First-principles data

Within DFT-PBE, orthorhombic HfTiSi2 (Pmmm) is found to have a density of states within about 0.2 eV of the Fermi energy of 0.513 states/eV per atom.

Within DFT-PBEsol, orthorhombic VSnS4 (Cmmm) (at p = 1 GPa) is found to have a density of states within about 0.2 eV of the Fermi energy of 0.393 states/eV per atom, a spin polarization around the Fermi energy of 64.60 % and a maximum spin magnetic moment on a single atom of 1.070 μB.